First-principles data

## CrFeCoCd [F-43m]
r2SCAN results
net magnetic moment: 1.96 μB/atom

## CrSnNbO6 [R3]
PBE+U results
net magnetic moment: 0.11 μB/atom